potassium lithium zinc telluride KLiZnTe2 (space group Cm)
functional: GGA-PBEsol
remark: doubtful
one-third of the trace of the high-frequency dielectric tensor: 6.317
zero-frequency electronic refractive index (directional average): 2.513

Ge3S2Se4 (space group P3m1)
functional: r²SCAN+rVV10
lowest Γ-point phonon frequency excluding acoustic modes (imaginary reported as negative): 20.56 cm-1

yttrium niobium sulfide YNbS4 (space group I41/a)
functional: GGA-PBEsol
formation enthalpy: -1.27 eV/atom

Sc2SiTe (space group R-3m), +1% (10-10) biaxial strain
functional: PET-OMat-S (machine-learned potential)
lowest Γ-point phonon frequency excluding acoustic modes (imaginary reported as negative): 126.9 cm-1

Ca3YAl8 intermetallic (space group P3m1)
functional: r²SCAN
phonon-limited basal-plane resistivity at 300 K: 23.75 μΩ·cm
c-axis ρe-ph at 300 K: 21.75 μΩ·cm
electron-phonon coupling strength λ: 0.356
300 K electron mean free path: 7.940 nm

scandium gallium aluminum nitride ScGaAl2N4 (space group P2/m)
functional: GGA-PBEsol
formation enthalpy: -1.21 eV/atom

AgScBaS2Se (space group Cmcm)
functional: r²SCAN
theoretical bandgap: 1.39 eV

palladium nickel germanide Pd2NiGe4 (space group R-3m)
functional: HSE
volume: 16.3 Å³ per atom

niobium vanadium zinc carbide Nb3VZn2C2 (space group P3m1)
functional: SevenNet-0 (machine-learned potential)
Hill shear modulus: 50.31 GPa
polycrystalline Young's modulus (Hill): 135.8 GPa
C11: 222.7 GPa
C12: 121.9 GPa
C13: 118.1 GPa
C33: 199.6 GPa

NbRhAg2 intermetallic (space group P4/mmm)
functional: GGA-PBEsol
crystallographic density Dx: 10.65 g/cc
mean nearest-neighbor separation: 2.637 angstrom
unit-cell edge length a: 3.730 angstrom
length of lattice vector c: 4.615 angstrom
average distance from the Ag site to its 12 nearest neighbors: 2.857 angstrom

InB3N3As (space group R3m)
functional: PET-OMAD-S (machine-learned potential)
lowest Γ-point phonon frequency excluding acoustic modes (imaginary reported as negative): 67.28 cm-1

VTaAl6 intermetallic (space group P4/mmm)
functional: GGA-PBEsol
C44: 108.0 GPa
Voigt-Reuss-Hill Poisson ratio ν_VRH: 0.181
longitudinal sound velocity vl (polycrystalline): 7.126 km/s
polycrystalline shear wave velocity: 4.446 km/s
Debye temperature derived from elastic moduli: 591.2 K